When a substitutional Fe impurity at the Mn site in Cu3Au-type MnPt3 (1 in 8) is calculated with SOGGA (remark: doubtful), the average DOS within approximately ±0.4 eV of the Fermi level is 0.787 states/eV per atom.

When the (110) surface of Li2O (Fm-3m) (4.9 Å film) is calculated with HSE06, the average nearest-neighbor distance is 1.922 Å, the z_max − z_min of the slab's atomic positions is 3.156 Å and the min. internuclear distance is 1.914 Å.

We ran HSE06 on the (100) surface of Ruddlesden-Popper Ba2SnO4 (I4/mmm) (10.4 Å film) and found that its IP is 4.89 eV.

When the (001) surface plane of rock salt neodymium phosphide (5.8 Å film) is calculated with PBEsol, the magnetic moment per atom is 1.50 μB per atom.

We ran r²SCAN+D3(BJ) on Ga4AlP3As2 (F222) and found that its mh* (harmonic average over directions) is 0.215 m₀.

When a neutral Te vacancy defect (site 1 of 2) in Hf3SSe3Te2 (P3m1) (36-atom cell, from the pure elements) is calculated with rVV10, the formation energy is 2.91 eV.

When Y3Ag2PdSi2Ge (Amm2) is calculated with LAK, the average DOS within approximately ±0.4 eV of the Fermi level is 0.358 states/eV per atom.

We ran BEEF-vdW on the (110) surface plane of MgHf3N (Cmcm) (6.3 Å film) and found that its average DOS within approximately ±0.2 eV of the Fermi level is 1.262 states/eV per atom.

When the (10-10) surface of La3Pd2NiSn3 (P-62m) (6.6 Å film) is calculated with r2SCAN, the average DOS within approximately ±0.2 eV of the Fermi level is 0.739 states/eV per atom.

Experiment gives bulk GeO2 (rutile, P42/mnm) a band gap of 4.6 eV. When the (100) surface plane of α-cristobalite germania (P41212) (7.5 Å film) is calculated with HSE06, the calculated band gap is 4.98 eV.

When In3AsSb2 (C2/m) is calculated with optB88-vdW, the average DOS within approximately ±0.4 eV of the Fermi level is 0.391 states/eV per atom.

We ran r²SCAN+SOC on the (101) surface of TaRh (P4/mmm) (4.6 Å film) and found that its average DOS within approximately ±0.2 eV of the Fermi level is 1.184 states/eV per atom.

We ran BLYP+D3(BJ) on KNaLiLaI6 (R3) and found that its ΔE_mix vs. R3 KNa2LaI6 and R3 KLi2LaI6 is 1.095 meV/atom.

When a substitutional Zn impurity at the Mg site (site 2 of 3) in Ba2Mg4InGa3 (P-4m2) (1 in 16) is calculated with HSE12s, the average DOS within approximately ±0.4 eV of the Fermi level is 0.527 states/eV per atom.

When LaSm3N4 (Pm-3m) is calculated with HSE06, the maximum spin magnetic moment on a single atom is 4.980 Bohr magnetons.

We ran r²SCAN+rVV10 on FeCoSi (P-62m) and found that its average DOS within approximately ±0.4 eV of the Fermi level is 0.494 states/eV per atom, its electron spin polarization in an energy window around EF is -58.36 % and its maximum spin magnetic moment on a single atom is 2.601 Bohr magnetons.

When Hg substituting for Ga in BaSr2Ga2Al3 (P63/mmc) (1 in 8) is calculated with HSE06 (remark: doubtful: it includes the strain energy of another functional's geometry), the substitutional energy is 0.05 eV.

We ran PBEsol on RaCrS2 (P4/nmm) and found that its magnetic moment per atom is 0.99 μB per atom.

When a substitutional C impurity at the B site (site 4 of 4) in B3Si (Imma) (1 in 24) is calculated with r2SCAN, the cell length a is 8.371 Å, the length of lattice vector b is 12.56 Å, the c-axis length is 6.139 Å, the mean distance between the dopant and its 6 nearest neighbours is 1.776 Å and the volumetric strain based on volume per atom is -0.942 %.

We ran HSE06 on a substitutional Hf impurity at the Ta site in TaAu5 (Amm2) (1 in 6) and found that its average DOS within approximately ±0.4 eV of the Fermi level is 0.393 states/eV per atom.

We ran r2SCAN on Ag4SiGeTe6 (Cm) and found that its average distance from Ge to its 4 nearest neighbors is 2.678 Å and its average distance from Si to its 4 nearest neighbors is 2.571 Å.

When a substitutional Fe impurity at the vanadium site (site 1 of 3) in TaV3Ga2C2 (P3m1) (16.7% Fe) is calculated with LAK, the average DOS within approximately ±0.4 eV of the Fermi level is 0.474 states/eV per atom, the electron spin polarization in an energy window around EF is -6.83 % and the maximum spin magnetic moment on a single atom is 2.380 Bohr magnetons.

We ran r2SCAN on a (100) film of HfNb2Si2 (about 10 Å thick (on the ordered crystal's own axes), with Ta for the outermost Nb) and found that its vacuum work function is 4.35 eV.

When a neutral Pt-on-Pd antisite in Sc4Pt2PdAg (R-3m) (32-atom cell) is calculated with r2SCAN, the average DOS within approximately ±0.4 eV of the Fermi level is 0.637 states/eV per atom.